DFT results

* Sr2GaNbO6 in I4/m, tetragonal: PBEsol (remark: doubtful) hole eff. mass (directional harmonic avg.) 1.531 m_e
* zirconium diselenide in P63mc, hexagonal, sheet, 4 layers thick: r²SCAN+D3(BJ) hole eff. mass (directional harmonic avg.) 0.205 m_e
* RhSbSe4 in C2/m, monoclinic: r2SCAN hole eff. mass (directional harmonic avg.) 0.414 m_e
* In3BNP3 in Cm, monoclinic: r2SCAN hole eff. mass (directional harmonic avg.) 0.268 m_e, isotropic shear modulus μ (Hill approximation) 50.30 GPa, Young's modulus E in the Hill approximation 128.4 GPa, Voigt-Reuss-Hill Poisson ratio ν_VRH 0.276, polycrystalline longitudinal sound velocity 5.648 km/s, vt (polycrystal) 3.140 km/s
* IrPTe in P213, cubic: SG4 hole eff. mass (directional harmonic avg.) 0.332 m_e
* CaYAsS in R3m, rhombohedral: AM05 hole eff. mass (directional harmonic avg.) 0.359 m_e
* Li2MnTeO6 in C2, monoclinic: OFR2 hole eff. mass (directional harmonic avg.) 3.627 m_e, max. atomic spin moment ms 2.667 μ_B
* Na2MnH6 in Fm-3m: mTASK (remark: doubtful) hole eff. mass (directional harmonic avg.) 1.388 m_e
* SbTeBr in P3m1, trigonal: r²SCAN+D3(BJ) (remark: doubtful) hole eff. mass (directional harmonic avg.) 0.700 m_e
* ordered In0.5Al0.5S0.75Se0.25, sheet: PBEsol (remark: doubtful) hole eff. mass (directional harmonic avg.) 3.093 m_e
* ScBi2S4Cl in C2/m, monoclinic: PBEsol hole eff. mass (directional harmonic avg.) 0.626 m_e
* Sb4TeSe3Br4 in P3m1: optB86b-vdW hole eff. mass (directional harmonic avg.) 0.645 m_e, mixing enthalpy with respect to P3m1 SbTeBr and P3m1 SbSeBr 2.776 meV atom⁻¹